Calculated properties

[r2SCAN+rVV10 on rescaled r2SCAN geometries] Ni2Si (Pnma), interstitial Ar, another low site, Ar takes a site of Si and pushes that atom out, Ar next to 10 Ni and 1 Si, host Si/Ni displaced off the lattice sites, 0.21 Å from the nearest ideal Si site (remark: not checked against measurements; the whole cell distorts with the interstitial, so it may depend much on the cell's size; the small cell strains the interstitial, raising its energy): relative site energy vs. the r2SCAN ground-state site (Ar next to 9 Ni and 1 Si, Si and Ni host atoms moved off lattice sites), ZPE not included = 0.01 eV
[PBEsol on rescaled r2SCAN geometries] orthorhombic IrSi (Pnma), Brᵢ, alternative low-energy site, Br kicks out a host Si atom and occupies its site, coordinated by 6 Ir and 2 Si, 0.14 Å from the nearest ideal Si position, with host Si displaced off-lattice (remark: not checked against measurements; the lowest interstitial has a host atom off its site, which may take a high barrier to reach; the small cell strains the interstitial, raising its energy): energy above the r2SCAN ground-state configuration (Br coordinated by 6 Ir and 3 Si, host Si displaced from its lattice position, ZPE not included) = -0.04 eV
[r²SCAN] hexagonal CW (P6̄m2), Arᵢ, alternative low-energy site, Ar kicks out a host C atom and occupies its site, coordinated by 6 W and 3 C, 0.43 Å from the nearest ideal C position, with host C displaced off-lattice (remark: not checked against measurements; the small cell strains the interstitial, raising its energy): energy above the r2SCAN ground-state configuration (Ar coordinated by 6 W and 9 C, host C displaced from its lattice position, ZPE not included) = 0.02 eV